## Ca-doped m-HfO2 (P21/c), 3.12 cat% Ca, with 1.56% compensating O vacancies, clamped to the polar phase's (001) plane at +3% biaxial strain, in its own lowest orientation, one quasi-random Hf31CaO63 cell
HSE06 on r²SCAN+rVV10 geometries results
remark: not checked against measurements
calculated band gap (counting any defect levels): 5.46 eV

## layered hexagonal (held flat) AlN, clamped to the wurtzite phase's (0001) plane at -3% biaxial strain
DFT (LDA) results
remark: the same calculation in HSE06 missed its lab check
calculated band gap: 4.08 eV

## layered hexagonal AlN doped with 16.7 cat% Lu, held flat, clamped to the wurtzite phase's (0001) plane at +1% biaxial strain, one quasi-random Al40Lu8N48 cell
DFT (r2SCAN) results
remark: the same calculation in HSE06 missed its lab check
calculated band gap (counting any defect levels): 2.63 eV

## Sc-substituted wurtzite GaN (41.7% cation-site substitution), (0001) film at +1% biaxial strain, one quasi-random Ga28Sc20N48 cell
r²SCAN+rVV10 results
remark: the same calculation in HSE06 missed its lab check
calculated band gap (counting any defect levels): 2.86 eV

## a (001) superlattice of anatase TiO2 and HfO2, 1 and 1 cation planes in turn, stress-free, space group C2
DFT (LDA) results
remark: not checked against measurements
calculated band gap: 2.44 eV

## polar Pca2₁ ZrO2 containing Ni on 6.25% of cation sites together with compensating O-site vacancies on 3.12% of O sites, stress-free, one quasi-random Zr30Ni2O62 cell, uniform polarization reversal through the tetragonal structure
HSE06 on r²SCAN+rVV10 geometries results
calculated band gap (at the transition state): 4.48 eV

## lutetium-doped AlN, rocksalt phase, doping level 25% of cation sites, stress-free, one quasi-random Al36Lu12N48 cell
DFT-PBEsol results
remark: the same calculation in HSE06 missed its lab check
calculated band gap (counting any defect levels): 1.67 eV

## Sc,Ta-codoped polar orthorhombic ZrO2 (Pca2₁) with 3.12% Sc and 3.12% Ta on the cation sites, stress-free, one quasi-random Zr30ScTaO64 cell
HSE06 on r²SCAN+rVV10 geometries results
remark: not checked against measurements
calculated band gap (counting any defect levels): 5.25 eV

## bilayer of WSSe (S-W-Se from the bottom) on MoSSe (Se-Mo-S from the bottom) in AbA CaC stacking, sites lettered from the bottom, anions in capitals, strained to a common lattice
DFT (LDA) results
remark: not checked against measurements
calculated band gap: 0.87 eV

## La-substituted wurtzite Al0.83Sc0.17N (8.33% cation-site substitution), stress-free, one quasi-random Al36Sc8La4N48 cell
hybrid DFT (HSE06) results
remark: this method missed its lab check
calculated band gap (counting any defect levels): 3.79 eV

## Sn-substituted Pca2₁ HfO2, 12.5% of cation sites, stress-free, one quasi-random Hf28Sn4O64 cell, lowest unconstrained path found for polarization reversal in 32 formula units
HSE06 on r²SCAN+rVV10 geometries results
remark: the saddle is unconfirmed
calculated band gap (at the transition state): 6.01 eV

## La,Nb-codoped polar orthorhombic HfO2 (Pca2₁) with 6.25% La and 6.25% Nb on the cation sites, (001) film at 0% biaxial strain, one quasi-random Hf28La2Nb2O64 cell
r²SCAN+rVV10 results
remark: not checked against measurements
calculated band gap (counting any defect levels): 3.48 eV

## Ce-substituted Pca2₁ Hf0.5Zr0.5O2, 12.5% of cation sites, stress-free, one quasi-random Hf14Zr14Ce4O64 cell, uniform polarization reversal through the tetragonal structure
HSE06 on r²SCAN+rVV10 geometries results
calculated band gap (at the transition state): 4.00 eV

## Li/Ga co-doped rocksalt ZnO with 8.33% Li and 8.33% Ga on the cation sites, stress-free, one quasi-random Zn40Li4Ga4O48 cell
DFT-PBEsol results
remark: the same calculation in HSE06 missed its lab check
calculated band gap (counting any defect levels): 1.07 eV

## lanthanum- and aluminum-doped Pca2_1 ZrO2 with the two dopants on 6.25% and 6.25% of the cation sites respectively and 3.12% of the O sites vacant for charge compensation, stress-free, one quasi-random Zr28La2Al2O62 cell
hybrid DFT (HSE06) results
remark: not checked against measurements; the polar phase is strongly distorted
calculated band gap (counting any defect levels): 5.32 eV

## 180° domain boundary on (31-40) in wurtzite CuI, an IDB* with a kink every 3½ cells, whose step moves those kinks, at +3% biaxial strain across the polar axis
r²SCAN+rVV10 results
remark: not checked against measurements; small changes of the gap are unreliable
calculated band gap (of a single domain, on the supercell's k-mesh): 1.65 eV
calculated band gap (with the walls, on the supercell's k-mesh): 1.64 eV
VBM energy measured from the VBM of a single domain: -0.03 eV
CBM relative to the single-domain CBM: -0.05 eV